At the DFT (r2SCAN) level, BiCu5S4 (space group Pmmn) shows a nearest neighbours (Cu–S) of 2.20 Å and a nearest neighbours (Bi–S) of 2.64 Å.
According to DFT (r2SCAN), Ni$_5$Zn$_4$In (space group No. 123) has a nearest neighbours (Ni–Zn) of 2.47 Å and a nearest neighbours (Ni–In) of 2.71 Å.
According to DFT (r2SCAN), CaLaMg$_2$ (space group No. 123) has a nearest neighbours (Ca–Mg) of 3.45 Å and a nearest neighbours (La–Mg) of 3.45 Å.
According to r2SCAN+U, Ba$_2$CaCu$_2$ZnO$_6$ (space group No. 123) has a nearest neighbours (Zn–O) of 1.74 Å, a nearest neighbours (Cu–O) of 1.94 Å, a nearest neighbours (Ca–O) of 2.48 Å and a nearest neighbours (Ba–O) of 2.71 Å.
According to r2SCAN+U, EuMn(CO3)2 (space group R-3) has a nearest neighbours (C–O) of 1.29 Å, a nearest neighbours (Mn–O) of 2.18 Å and a nearest neighbours (Eu–O) of 2.54 Å.
At the DFT (r2SCAN) level, Ba6AuZn5 (space group Cmmm) shows a nearest neighbours (Ba–Zn) of 3.42 Å and a nearest neighbours (Ba–Au) of 3.48 Å.
According to r2SCAN+rVV10, Na$_3$NdEr$_2$Se$_6$ (space group No. 12) has a nearest neighbours (Er–Se) of 2.84 Å, a nearest neighbours (Na–Se) of 2.94 Å and a nearest neighbours (Nd–Se) of 2.94 Å.
At the DFT (r2SCAN) level, V$_6$Ru$_5$Rh (space group No. 12) shows a nearest neighbours (V–V) of 2.47 Å, a nearest neighbours (V–Ru) of 2.48 Å and a nearest neighbours (V–Rh) of 2.62 Å.